Computed values

With DFT-PBEsol, we obtain for ruthenium metal (Ru) [Fm-3m, no. 225] (under negative hydrostatic pressure) (remark: not checked against measurements; in r2SCAN an instability sets in before the peak) an ideal hydrostatic tensile strength (first peak of the true stress) of 50.3 GPa and an engineering mean linear strain at the peak stress of 14 %.